With RPBE on rescaled r2SCAN geometries, we obtain for the V_Al–S complex in Ru₂Al₃ (I4/mmm) (most favorable of the nonequivalent Al sites, S surrounded by 4 Ru and 5 Al, counting the cost of creating the vacancy, S supplied by H₂S with H₂ evolution, Al chemical potential from its elemental phase) (remark: not checked against measurements) a solution energy (without zero-point energy) of 1.12 eV and a solution energy (with zero-point energy from r2SCAN) of 1.05 eV.